SnGe₇S₈ (Cm, No. 8) was studied in rVV10, where its V/N equals 22.7 Å^3/atom. Within DFT (PBE), Rb₂Na₂Se₃S₃ (Cm, No. 8) is found to have a ρ of 3.106 g/cm³, an avg. NN distance r_NN of 2.635 Å, a unit cell dimension a of 11.34 Å, a lattice constant b of 7.322 Å, a cell parameter along the c axis of 7.085 Å and an interaxial angle β in the conventional cell of 91.06 °.